DFT results

Calculations on CuNO3 (R-3c) with vdW-DF2 yield a calculated minimum direct band gap of 0.496 eV.